DFT results

Q: What does PBEsol give for SrPb2Se3 [C2/m]?
A: The V/N is 29.0 Å3/atom.

Task: estimate the r²SCAN result for Sc₅GeSe₅ [C2/m, #12].
Answer: V/N 22.1 Å3/atom

Task: estimate the PET-OMAD-S (machine-learned potential) result for AlAgZr [I4mm, #107].
Answer: V/N 17.7 Å3/atom

Task: estimate the PBEsol result for Ni₆Ge₂Si [P6̄2m, #189].
Answer: V/N 11.3 Å3/atom